Compound  System  Method  Remark  Result
pyrochlore Bi$_{2}$Ir$_{2}$O$_{7}$(111) deposited on rhombohedral RbSmO$_{2}$(0001)  -  r2SCAN+rVV10  -  shortest distance across 2.92 Å; interface dipole 4.09 eV
Co2Si on F-terminated diamond(001)  -  r²SCAN  -  interface energy -2.15 J/m²
cubic AlP(110) deposited on rhombohedral B$_{6}$P(01-12)  -  r2SCAN+rVV10  -  work of separation 2.26 J/m²; shortest distance across 1.94 Å; interface dipole 0.26 eV
ReSi/Si(111), with Pt segregation  -  r²SCAN  -  interface energy 0.29 J/m²
rock-salt NdS(100) deposited on trigonal La$_{2}$O$_{3}$(0001)  -  r2SCAN+rVV10  -  shortest distance across 2.33 Å; interface dipole 0.30 eV
Pt/Ge(100)  -  r²SCAN  -  interface energy -2.16 J/m²
Ag(111) on YF3(010) (β-YF3 structure)  -  r2SCAN+rVV10  -  spacing 2.64 Å
a-Ga$_{0.6}$Ca$_{0.4}$O$_{1.11}$N$_{0.12}$–GaN interface  -  r²SCAN  a learned potential made the glass  insulator density 4.041 g/cm³; insulator's optical permittivity 3.383
Co(0001) on Li$_{2}$CO$_{3}$(001)  -  r2SCAN+rVV10 with HSE06 band edges  -  electron barrier 4.38 eV
C in place of Ge or Si at the interface of Ge on Si0.25Ge0.75(001)  0.79×10¹⁴ per cm²  r²SCAN  the alloy is an ordered stand-in  segregation energy (from the interior of Si0.25Ge0.75) -0.03 eV; segregation energy (from the interior of Ge) -0.12 eV; shift of the band offsets (Ge less Si0.25Ge0.75) 0.00 eV
cubic SiGe(110)/tetragonal AlGaAs$_{2}$(100) [zincblende (110)] heterojunction  -  r2SCAN+rVV10 with HSE06 band edges  not checked against measurements  valence offset (film less substrate) 0.63 eV; conduction offset (film less substrate) -0.11 eV
Rh(111) contact to 1L-InSe  -  r2SCAN+rVV10 with HSE06 band edges  this method failed a lab check: a barrier's change between two contacts, against spectra  electron barrier 0.50 eV; hole barrier 1.912 eV